orthorhombic Pd3B (Pnma) | r²SCAN | intraband plasma frequency Ωp: 4.5 eV | vF,rms: 0.53 ×10⁶ m/s | N(EF) for both spins: 0.35 per eV per atom | electron–phonon coupling constant λ: 0.28 | electron–phonon transport coupling constant λtr: 0.27 | phonon energy at 50% of the integrated transport EPC strength λtr: 15 meV
cubic Nb4Ba3O12 (Im-3m) | r²SCAN | intraband plasma frequency Ωp: 3.6 eV | vF,rms: 0.59 ×10⁶ m/s | N(EF) for both spins: 0.20 per eV per atom | electron–phonon coupling constant λ: 0.23 | electron–phonon transport coupling constant λtr: 0.28 | phonon energy at 50% of the integrated transport EPC strength λtr: 45 meV
tetragonal Al9HfSc2 (P4/mmm) | PBEsol with spin–orbit coupling | intraband plasma frequency Ωp: 5.4 eV | vF,rms: 0.73 ×10⁶ m/s | N(EF) for both spins: 0.34 per eV per atom | electron–phonon coupling constant λ: 0.26 | electron–phonon transport coupling constant λtr: 0.27 | phonon energy at 50% of the integrated transport EPC strength λtr: 30 meV
tetragonal Cd2Au4Ca (I4/mmm) | PBEsol with spin–orbit coupling | intraband plasma frequency Ωp: 5.2 eV | vF,rms: 0.81 ×10⁶ m/s | Allen–Dynes logarithmically averaged phonon energy: 8.3 meV | coupling-weighted RMS phonon energy: 11 meV | λ⟨(ħω)²⟩: 33 meV² | median phonon energy weighted by α²F(ω)/ω: 7.7 meV
Sc3Ge2S (Immm) | r²SCAN | intraband plasma frequency Ωp: 3.7 eV | vF,rms: 0.51 ×10⁶ m/s | Allen–Dynes logarithmically averaged phonon energy: 17 meV | coupling-weighted RMS phonon energy: 22 meV | λ⟨(ħω)²⟩: 160 meV² | median phonon energy weighted by α²F(ω)/ω: 19 meV
Hf4Al3 (P6/mmm) | PBEsol with spin–orbit coupling | intraband plasma frequency Ωp: 3.5 eV | vF,rms: 0.48 ×10⁶ m/s | Allen–Dynes logarithmically averaged phonon energy: 15 meV | coupling-weighted RMS phonon energy: 18 meV | λ⟨(ħω)²⟩: 78 meV² | median phonon energy weighted by α²F(ω)/ω: 14 meV
YCoGe2 (Cmcm) | r²SCAN | Drude plasma frequency in the a direction: 5.0 eV | ħω_p,b: 2.8 eV | ħω_p,c: 5.7 eV
orthorhombic Zn2Sm (Imma) | r²SCAN | intraband plasma frequency Ωp: 3.9 eV | vF,rms: 0.39 ×10⁶ m/s | N(EF) for both spins: 0.78 per eV per atom | electron–phonon coupling constant λ: 0.70 | electron–phonon transport coupling constant λtr: 0.74 | phonon energy at 50% of the integrated transport EPC strength λtr: 10 meV